formula & case & functional & remark & result \\
\hline
α-cristobalite SiO2(101) with 4.9 single silanols per nm² & reaction O-AlEt2* + N2O → O-AlEt(OEt)* + N2 (oxidant's insertion; following O-H* + AlEt3 → O-AlEt2* + C2H6; the grafted Al is bonded to one O and one OH of the surface), 1.63 nm² cell & r²SCAN+rVV10 & charges from the smooth valence density & Bader charge of the reacting Al atom at the transition state 2.39 e; Bader charge of the reacting C atom at the transition state -0.39 e; Bader charge of the reacting N atom at the transition state 0.05 e; Bader charge of the reacting O atom at the transition state -0.65 e \\
alpha-AlF$_3$ (01$\bar{1}$2), 6-fold coordinated site & ligand transfer F* + BBr3 → Br* + BFBr2, which hands Br to a top Al atom (originally bonded to 6 F), 1.92 nm² cell & r²SCAN+rVV10 & - & Bader charge of the reacting Al atom at the transition state 2.66 e; Bader charge of the reacting F atom at the transition state -0.87 e; Bader charge of the reacting B atom at the transition state 2.02 e; Bader charge of the reacting Br atom at the transition state -0.76 e \\